initially bare amorphous InGaZnO4, after adsorbing 3.4 HBr per nm², 1.16 nm² cell | RPBE//r2SCAN+rVV10 (remark: a rebuilt layer, which a real surface needn't reach; one patch of a glass that a learned potential made) | ΔE_vac vs. the unmodified surface (referenced to the potential deep in the slab) -0.30 eV
amorphous SiO2 with 4.1 OH per nm², etch step (*O)2SiF(OH) + HCl(g) → (*O)2SiClF + H2O(g) (HCl replacing OH), at a site where one Si atom starts bonded to F at 1.59, O at 1.59, O at 1.61, O at 1.63 Å, 1.45 nm² cell | rev-vdW-DF2//r2SCAN+rVV10 (remark: r2SCAN+rVV10 missed its lab check on barriers; one patch of a glass that a learned potential made; one site of one small amorphous model; the reference surface relaxed to a lower form; the surface is metastable, as it has a lower form) | activation energy from the adsorbed state 0.74 eV | transition-state energy vs. reactants at infinite separation 0.44 eV | E_TS − E_products(ads) 0.61 eV | overall activation barrier including product desorption (maximum energy increase from any state to a subsequent one) 0.76 eV
amorphous HfO2 surface bearing 6.7 OH groups per nm², reaction C3H9OSi* + H2 → C3H10OSi + H* at a full inhibitor layer of (dimethylamino)trimethylsilane (bound by SiMe3(NMe2) + H* → SiC3H9* + C2H7N; 2.5 per nm²), A = 1.19 nm² per cell | ωB97M-V//r2SCAN+rVV10 (remark: r2SCAN+rVV10 missed its lab check on layers' densities and losses; one patch of a glass that a learned potential made) | activation barrier from the adsorbed state 1.76 eV | E_TS − E(separated reactants) 1.61 eV | final-state energy with products adsorbed, relative to reactants at infinite separation 1.58 eV | reaction energy from the separated reactants to the separated products 1.98 eV | reaction energy for desorption of the gaseous product 0.40 eV
*CH3C(C)C(C)CH2 → *CH2C(C)C(C)CH2 + *H over Ru(0001) | rev-vdW-DF2 (remark: this method missed its lab check) | activation energy from the adsorbed reactant 0.90 eV